DFT results

formula & system & method & remark & shortest bond length Si-Si [Å] & longest bond length Si-Si [Å] & bond length Si-N (to the adsorbate) [Å] \\
\hline
bare Si(100), with buckled dimers (p(2×2)) & surface Si atom (bonded to 3 Si, and to N of the adsorbate; 0.2 Å below the adsorbate-free surface's top heavy atom) beside intact adsorbed Sn(NMe2)4, coverage 0.85 per nm² & r2SCAN+rVV10 & at best metastable, as a reacted form is lower & 2.39 & 2.48 & 1.93 \\